DFT results

CH<sub>3</sub>F* → CH<sub>3</sub>* + F* on Ru(0001) by RPBE//rev-vdW-DF2 (remark: the reactant is unbound in this method, so this means little) => activation barrier from the adsorbed reactant 1.58 eV
SiI(a) → I(a) + Si(a) dissociation step on the Mo(110) facet by RPBE//rev-vdW-DF2 (remark: the saddle is mainly another motion than the bond's breaking) => activation barrier from the adsorbed reactant 0.24 eV